Calculated properties

Formula	Symmetry	Case	Theory	Remark	Ionization potential [eV]
ordered Si$_{0.5}$Ge$_{0.5}$ (010) surface	#8	3.9-Å-thick slab passivated with hydrogen	LDA	-	5.0
Bi2 Po2 S1	#166	atomically thin sheet, N = 2 layers	LDA	-	4.9
Cd4HgS4Se	Cm	(010) surface, 6.2 Å film	AM05	-	5.7
Cu2HfS2Se	C2/m	(100) surface, 9.2 Å film	GGA-PBEsol	-	4.7
GaBP2	P3m1	(11-20) surface, 3.5 Å film	r²SCAN	-	5.7
Br6 Ge1 Sc1 Tl1 (11$\bar{2}$0) surface	#149	7.0 Å slab	r²SCAN	-	7.0
ordered In$_{0.4}$Al$_{0.6}$Sb (010) surface	#44	11.1 Å slab	r2SCAN+rVV10	-	4.9
Mn$_{4}$CuO$_{8}$ (manganese copper oxide)	#12	(100) slab, 7.6 Å slab	r²SCAN	-	4.7
HfTi2GeO8	Immm	(001) surface, 9.8 Å film	r²SCAN	-	7.3
ZnLiNaSe2(110) surface	C2/m, No. 12	7.6 Å thick film	PBEsol+D3(BJ)	-	5.3
RbTlAu$_{2}$I$_{4}$ (rubidium thallium gold iodide)	#23	(010) slab, 8.5 Å slab	r2SCAN+rVV10	-	5.9
CoTeBr	C2/m	sheet, 2 layers	HSE	-	5.8
Al3 B1 N2 P2 (11$\bar{2}$0) surface	#156	6.6 Å slab	HSE	-	5.6
InSb2Se	P-1	(010) surface, 14.0 Å film	LDA	-	5.0
Cs2AgVS4	Fddd	(010) surface, 17.4 Å film	r²SCAN	-	4.6
MnPdO$_{4}$ (manganese palladium oxide)	#12	atomically thin sheet, N = 2 layers	r2SCAN+rVV10	not the ground state	8.0
F4 Ge1 Mg1	#1	atomically thin sheet, N = 2 layers	rVV10	-	6.8
FrCuO (francium copper oxide)	#63	(100) slab, 6.1 Å slab	GGA-PBEsol	-	2.0
Na$_{3}$ScBr$_{6}$ (sodium scandium bromide)	#163	(0001) slab, 12.9 Å slab	GGA-PBEsol	-	7.5
H1 I2 K1 (100) surface	#140	11.8 Å slab	vdW-DF3-opt1	-	6.3
2H-WTe2	P63/mmc	sheet, 3 layers	r2SCAN+rVV10	-	4.8
Cs1 H6 K1 Si1 (110) surface	#216	5.7 Å slab	HSE	-	4.7
zircon-type scandium vanadate (110) surface	#141	12.0 Å slab	BLYP	-	7.3
Pt3 Se7 Te1 Ti1	#8	atomically thin sheet, N = 2 layers	HSEsol	doubtful	5.8